Calculated properties

The Li-Cd pair (Liᵢ–Cd_{Ga}) in wurtzite gallium mononitride (charge +1, spin 1/2, about Cs symmetry, nucleus: Ga with 4 N at 1.94 to 1.95 Å, 3.49 Å from the atom with the most spin) was studied in HSE, where its C_Q(⁶⁹Ga) equals -2.23 MHz, its asymmetry parameter η equals 0.81, its spin-up minus spin-down electron count in the atom's Voronoi cell equals -0.003 electrons, its local s-channel spin population (PAW-sphere projection) equals -0.001 electrons, its N_p↑ − N_p↓ in the atom's PAW sphere equals -0.002 electrons and its d-orbital spin population in the atom's PAW sphere equals 0.001 electrons.